Al2Mg3Si3O12 (space group Ia-3d) | DFT-r2SCAN | formation energy -3.12 eV/atom [expt.: formation enthalpy = -6285 kJ/mol (pyrope, 298.15 K)]
Li6OTe2 (space group Fm-3m) | DFT-r2SCAN | formation energy -1.38 eV/atom
AlGaCu2Te4 (space group I-4) | DFT-r2SCAN | formation energy -0.39 eV/atom
Li8Cu6Te7 (space group R3) | r²SCAN+rVV10 | formation energy -0.66 eV/atom